Calculated properties

compound, space group, system, method, remark, result
ZrTaSi, I4/mmm, -, DFT (LDA), -, DOS near E_F (about ±0.2 eV) 0.495 states/eV per atom
iron platinum selenide FePtSe, No. 164, with the lattice vectors of FeNiSe, LDA (VWN), -, DOS near E_F (about ±0.2 eV) 0.792 states/eV per atom; spin polarization around the Fermi energy -16.89 %; maximum local spin moment 2.439 Bohr magnetons
Ga4SbSe3, No. 139, -, DFT-PBEsol, -, DOS near E_F (about ±0.2 eV) 0.334 states/eV per atom; G_Hill 31.63 GPa; Young's modulus (Voigt–Reuss–Hill average) 82.29 GPa; C11 122.8 GPa; C12 37.74 GPa; C13 42.96 GPa
scandium bismuth selenide Sc5BiSe4, No. 71, biaxially strained by +0.5% in the (001) plane, optB88-vdW, -, DOS near E_F (about ±0.2 eV) 0.594 states/eV per atom
vanadium molybdenum germanide V3Mo3Ge2, No. 25, -, DFT-r2SCAN, -, DOS near E_F (about ±0.2 eV) 0.396 states/eV per atom
LuNb2Al4, I4/mmm, +3% biaxial strain in the (001) plane, DFT-PBEsol, -, DOS near E_F (about ±0.2 eV) 0.561 states/eV per atom; strain-induced change in total energy 22.75 meV/atom; mean in-plane stress σ_∥ (positive = tensile) 6.203 GPa
lanthanum palladium boride LaPd3B, No. 221, with the lattice vectors of YbPd3B, EV93, -, DOS near E_F (about ±0.2 eV) 0.889 states/eV per atom
L12 SnPt3, -, "ε_[111] = -2%, uniaxial", DFT-HSE06, -, DOS near E_F (about ±0.2 eV) 0.218 states/eV per atom; average band velocity magnitude at E_F 3.834 10⁵ m/s; strain-induced change in total energy 5.033 meV/atom; uniaxial normal stress (compression negative) -4.964 GPa
SnCuO2, P21/m, -, r²SCAN+D3(BJ), -, DOS near E_F (about ±0.2 eV) 0.436 states/eV per atom
TiFe2In, P4/mmm, -, PBEsol+SOC, -, DOS near E_F (about ±0.2 eV) 0.927 states/eV per atom; maximum local spin moment 0.779 Bohr magnetons; largest absolute orbital contribution to an atom's magnetic moment 0.027 Bohr magnetons
Ni7Sn, P-6m2, -3.6% biaxial strain in the (0001) plane, DFT-r2SCAN, -, DOS near E_F (about ±0.2 eV) 1.115 states/eV per atom; spin polarization around the Fermi energy -63.08 %; maximum local spin moment 0.682 Bohr magnetons; strain-induced change in total energy 38.74 meV/atom; mean in-plane stress σ_∥ (positive = tensile) -16.18 GPa
intermetallic Nb3W5, No. 229, -, DFT-HSE06, -, DOS near E_F (about ±0.2 eV) 0.426 states/eV per atom
SrNiGa6, P4/mmm, -, WC, -, DOS near E_F (about ±0.2 eV) 0.305 states/eV per atom
indium gallium arsenide InGaAs2, No. 166, biaxially strained by +0.75% in the (11-20) plane, r²SCAN-L, -, DOS near E_F (about ±0.2 eV) 0.570 states/eV per atom; average band velocity magnitude at E_F 7.126 10⁵ m/s
intermetallic La4Ru4AlGa, No. 5, biaxially strained by -1.2% in the (100) plane, r²SCAN+SOC, -, DOS near E_F (about ±0.2 eV) 0.487 states/eV per atom
L12 PtFe3, No. 221, "ε_[110] = +4.5%, uniaxial", optB88-vdW, "doubtful: the cells may differ in a second way, such as a distortion that only some of them made, so their differences needn't come from the stated change", DOS near E_F (about ±0.2 eV) 1.014 states/eV per atom